Calculated properties

Calculations on InAsS4 [I-4] with DFT-HSE06 yield a calculated energy gap of 2.93 eV.